Computed values

* non-crystalline In–Ga–Zn oxide with [In]:[Ga]:[Zn] = 1:3:2, Ga atom (bonded to 4 O at 1.83 to 1.93 Å), pristine, quenched model 2: r2SCAN meta-GGA (remark: such values missed their lab check; a learned potential made the glass) ⁷¹Ga C_Q 17.2 MHz, quadrupole asymmetry parameter η 0.34
* bare WC(0001), ending in W, surface W atom (bonded to 6 C; 2.8 Å below the surface's top heavy atom; one of 12 alike): RPBE ΔSCF on r2SCAN+rVV10 geometries (remark: its lab check passed, but had no case like this; the slab is probably too thin, so it may be 0.4 eV off; its calibration, in a metal, may not carry over) W 4f7/2 core-level binding energy relative to EF (calibrated against one experimental peak) 31.73 eV
* gas-phase DEA pathway of NbCl5(PH3) with NbCl5⁻ as the ionic fragment and PH3 as the neutral fragment: B2GP-PLYP-D3(BJ)//ωB97X-D3(BJ) (remark: not checked against measurements) 0 K thermochemical threshold energy -2.37 eV
* clean Mo(110), Cl atom (bonded to Ta, and to 2 Mo of the surface; one of 2 alike) of intact adsorbed TaCl5, coverage = 0.89/nm2: PBEsol ΔSCF on r2SCAN+rVV10 geometries (remark: not checked against measurements; at best metastable, as a reacted form is lower) Cl 2p3/2 core-electron binding energy (CEBE) shift vs. isolated TaCl5 (Cl attached to Ta, 2.27 Å from the adjacent heavy atom), with the work function of the surface without adsorbate added -2.27 eV